Simulation summary

At the transition-state theory on HSE06-D3(BJ)//r2SCAN+rVV10 level, the reaction SiMe3(NMe2) → SiMe3* + NMe2* (opening one of the surface's Si-O bonds; SiMe3(NMe2) = (dimethylamino)trimethylsilane) on SiO2(101) (α-cristobalite, OCH3 coverage 4.9 nm⁻²) (1.63 nm² cell, gas at 10 Pa) (remark: r2SCAN+rVV10 missed its lab check on sticking probabilities; a lower path may exist; a lower, reacted state exists; the product can fall back, so it assumes a further step that takes 1 s; with estimated vibrations) shows a log10 of the net rate per site in s⁻¹, ignoring competing reactions (150 °C) of -43.3, a log10 of the net rate per site in s⁻¹, ignoring competing reactions (250 °C) of -38.4, a log10 of the net rate per site in s⁻¹, ignoring competing reactions (350 °C) of -35.1 and a log10 of the net rate per site in s⁻¹, ignoring competing reactions (450 °C) of -32.7.
At the transition-state theory on optB88-vdW//r2SCAN+rVV10 level, the reaction O-H* + AlMe2(OiPr) → O-AlMe2* + iPrOH (AlMe2(OiPr) = isopropoxodimethylaluminium) at a full inhibitor layer of aniline (bound by aniline + OH* → C6H6N* + H2O; 4.5 per nm²) on amorphous Al2O3 with 7.2×10¹⁴ OH/cm² (1.11 nm² cell, gas at 10 Pa) (remark: not checked against measurements; a higher saddle may lie on the way; one patch of a glass that a learned potential made; the slab has a lower form; with estimated vibrations) shows a log10 of the net rate per site in s⁻¹, ignoring competing reactions (150 °C) of -32.0, a log10 of the net rate per site in s⁻¹, ignoring competing reactions (250 °C) of -26.4 and a log10 of the net rate per site in s⁻¹, ignoring competing reactions (350 °C) of -22.5.